At the ωB97X-D3(BJ) level, an intermediate of the gas-phase ligand exchange TaH2Cl3 + BH3 → TaH3Cl2 + BH2Cl (singlet, with both the old and the new bonds) shows a B-Cl distance (bond that the reaction forms) of 1.88 Å and a B-Cl Mayer bond order (bond that the reaction forms) of 0.90.
At the r²SCAN level, an In atom (bonded to 6 O; to 5 O without the defect; 2.61 Å from the defect) at interstitial H (charge -1; as a hydroxyl; nearest metals In at 2.4 Å, In at 2.5 Å, In at 2.5 Å, In at 2.6 Å and Ga at 3.0 Å) in amorphous In-Ga oxide (In:Ga = 2:1) (remark: not checked against measurements; a learned potential made the glass; metals trap two of the electrons, and in HSE06 such forms are almost never as stable as charge +1; includes a lasting rearrangement of the glass; without the cell's charged background, about 0.2 eV higher per unit of positive charge; with the core hole its sign may differ) shows an initial-state In 1s binding-energy shift (relative to its element's mean in the defect-free film) of 0.17 eV and an initial-state In 1s binding-energy shift (relative to the same atom without the defect) of 0.21 eV.